Calculated properties

1. S on Se's site in free-standing monolayer 2H-WSe2: r2SCAN+rVV10 (remark: not checked against measurements) formation energy when neutral (from α-S and solid Se) -0.46 eV
2. an adatom of Fe on free-standing monolayer 2H-WS2: rev-vdW-DF2 (remark: not checked against measurements) E_f(q = 0), μ_Fe = μ(bcc Fe) 3.07 eV